Computed values

[r2SCAN] rhombohedral HgCaO2 (space group No. 166): field gradient Vzz (Hg) = -78.5 ×10²¹ V/m², field gradient's asymmetry (Hg) = 0.00
[r2SCAN] monoclinic PtPd8Fe2 (space group No. 12): field gradient Vzz (Pt) = -1.67 ×10²¹ V/m², field gradient's asymmetry (Pt) = 0.36